DFT results

Compound & Space group & Case & Method & Ionization potential [eV] \\
\hline
(11-20) ordered Mg0.5Zn0.5O surface & No. 156 & 8.2 Å slab & DFT (LDA) & 6.10 \\